Task: estimate the HSE06 result for a vacancy of Si in β-Si3N4 [P63/m] (net spin 1 μB at charge -3 and 0 μB at charge -4) (remark: an unsure charge correction; such barriers missed their lab check, and real ones can be far lower).
Answer: classical capture barrier from the configuration-coordinate curves (electron capture at charge -3) 0.60 eV, Marcus capture barrier (electron capture at charge -3) 0.76 eV and Marcus capture barrier (hole capture at charge -4) 1.94 eV